DFT results

With RPBE ΔSCF on r2SCAN+rVV10 geometries, we obtain for a surface Ir atom (bonded to 9 Ir, and to Cl of the adsorbate; 1.2 Å below the adsorbate-free surface's top heavy atom; one of 2 alike) beside intact adsorbed NbCl5 on Ir(111) with a quarter monolayer of O adsorbed at fcc hollows in a (2×2) pattern (adsorbed at a surface density of 0.98 × 10¹⁴ per cm²) (remark: its lab check passed, but had no case like this; partly dissociated, with a bond stretched by over 18%; at best metastable, as a reacted form is lower; a bond of the surface opens) a core-level Ir 4f7/2 binding energy (from the Fermi level, calibrated to one measured line) of 60.51 eV and a core-level Ir 4f7/2 binding-energy shift (relative to the substrate's own line) of -0.30 eV.